DFT results

crystal & symmetry & theory & result \\
\hline
LuFeO2(OH)2 & Cc & r2SCAN+U & density 6.40 g/cm³; energy above competing phases 50 meV/atom \\
ThCo$_2$ & P6/mmm & r2SCAN with spin-orbit coupling in second variation & orbital moment of the most magnetic atom in r2SCAN 0.110 μB \\